Within r2SCAN+U, CoFe₂Sc₂O₇ in P6₃mc, #186 is found to have a density of 4.51 g cm⁻³ and a decomposition energy (negative if stable) of 43 meV per atom.
CuAlSn2 in I4/mmm was studied in DFT-r2SCAN, where its density equals 6.49 g cm⁻³, its decomposition energy (negative if stable) equals 210 meV per atom, its cohesive energy per atom equals 3.41 eV per atom and its electronic DOS g(EF) equals 0.35 per eV per atom.
GdV in P-3m1 was studied in DFT-r2SCAN, where its density equals 6.81 g cm⁻³, its decomposition energy (negative if stable) equals 112 meV per atom, its cohesive energy per atom equals 4.23 eV per atom and its electronic DOS g(EF) equals 0.80 per eV per atom.
Within r2SCAN+U, Ti2GeO3 in Amm2 is found to have a density of 4.56 g cm⁻³ and a decomposition energy (negative if stable) of 52 meV per atom.
ScGa₄N₅ in R3m, #160 was studied in DFT-r2SCAN, where its density equals 5.65 g cm⁻³, its decomposition energy (negative if stable) equals 89 meV per atom and its cohesive energy per atom equals 4.80 eV per atom.
CrRuO5 in P1 was studied in r2SCAN+rVV10, where its density equals 3.97 g cm⁻³, its decomposition energy (negative if stable) equals 52 meV per atom and its cohesive energy per atom equals 4.98 eV per atom.
FeSi₃P₅ in P1, #1 was studied in r2SCAN+rVV10, where its density equals 3.25 g cm⁻³, its decomposition energy (negative if stable) equals 94 meV per atom and its cohesive energy per atom equals 4.31 eV per atom.
GaRuO3 in P21/c was studied in DFT-r2SCAN, where its density equals 7.12 g cm⁻³, its decomposition energy (negative if stable) equals 107 meV per atom, its cohesive energy per atom equals 5.00 eV per atom and its electronic DOS g(EF) equals 0.24 per eV per atom.
Within r2SCAN+rVV10, NaLiSrS₂ in P3m1, #156 is found to have a density of 2.68 g cm⁻³, a decomposition energy (negative if stable) of 62 meV per atom and a cohesive energy per atom of 3.95 eV per atom.
BiAuHfTe₄ in Pnma, #62 was studied in r2SCAN+rVV10, where its density equals 8.46 g cm⁻³, its decomposition energy (negative if stable) equals 37 meV per atom and its cohesive energy per atom equals 3.79 eV per atom.
Hf2CuSi3 in Amm2 was studied in DFT-r2SCAN, where its density equals 8.90 g cm⁻³, its decomposition energy (negative if stable) equals 10 meV per atom, its cohesive energy per atom equals 5.70 eV per atom and its electronic DOS g(EF) equals 0.33 per eV per atom.
Cs₄LiInSn₃ in Cc, #9 was studied in DFT-r2SCAN, where its density equals 4.19 g cm⁻³, its decomposition energy (negative if stable) equals -14 meV per atom and its cohesive energy per atom equals 2.20 eV per atom.
CuMnAsO₄ in Cmcm, #63 was studied in r2SCAN+U, where its density equals 5.21 g cm⁻³ and its decomposition energy (negative if stable) equals 19 meV per atom.
Cu₃FeO₆ in Ibca, #73 was studied in r2SCAN+U, where its density equals 5.67 g cm⁻³ and its decomposition energy (negative if stable) equals 154 meV per atom.
Zn₃SeS₂ in P3₁, #144 was studied in r2SCAN+rVV10, where its density equals 4.61 g cm⁻³, its decomposition energy (negative if stable) equals 6 meV per atom and its cohesive energy per atom equals 3.22 eV per atom.
FeWCl₅ in Ama2, #40 was studied in r2SCAN+U+rVV10, where its density equals 3.82 g cm⁻³ and its decomposition energy (negative if stable) equals 92 meV per atom.
Within DFT-r2SCAN, CoNi3B2 in Fmm2 is found to have a density of 8.30 g cm⁻³, a decomposition energy (negative if stable) of 21 meV per atom, a cohesive energy per atom of 5.42 eV per atom and an electronic DOS g(EF) of 0.49 per eV per atom.
YPd15Sn4 in P4/mmm was studied in DFT-r2SCAN, where its density equals 11.01 g cm⁻³, its decomposition energy (negative if stable) equals 2 meV per atom, its cohesive energy per atom equals 4.49 eV per atom and its electronic DOS g(EF) equals 0.13 per eV per atom.
HPC-bismuth oxide was studied in DFT-r2SCAN, where its density equals 10.15 g cm⁻³, its decomposition energy (negative if stable) equals 52 meV per atom and its cohesive energy per atom equals 3.85 eV per atom. Experimentally, Bi2O3 (P21/c) has a cohesive energy of 1735.6 kJ/mol, or 3.5977 eV per atom (298.15 K, enthalpy of atomisation at 298 K). Experimentally, Bi2O3 (α (bismite), P21/c) has a density of 9.371 g/cm³ (X-ray).
Within r2SCAN+U, Mn₂FeRuO₆ in R3, #146 is found to have a density of 5.61 g cm⁻³ and a decomposition energy (negative if stable) of 66 meV per atom.
PdZrF₈ in P2₁, #4 was studied in r2SCAN+rVV10, where its density equals 3.93 g cm⁻³, its decomposition energy (negative if stable) equals 106 meV per atom and its cohesive energy per atom equals 4.38 eV per atom.
lanthanum oxide in R32, #155 was studied in DFT-r2SCAN, where its density equals 6.04 g cm⁻³ and its cohesive energy per atom equals 6.80 eV per atom. Measurements on La2O3 (P-3m1) find a density of 6.51 g/cm³ (theoretical full density) and a cohesive energy of 7.04 eV per atom.
Within DFT-r2SCAN, PdInF5 in P63/mmc is found to have a density of 6.36 g cm⁻³, a decomposition energy (negative if stable) of 266 meV per atom and a cohesive energy per atom of 3.50 eV per atom.
La₃Rh₂Sb₃ in R3̄m, #166 was studied in DFT-r2SCAN, where its density equals 7.42 g cm⁻³, its decomposition energy (negative if stable) equals 37 meV per atom, its cohesive energy per atom equals 4.96 eV per atom and its electronic DOS g(EF) equals 0.89 per eV per atom.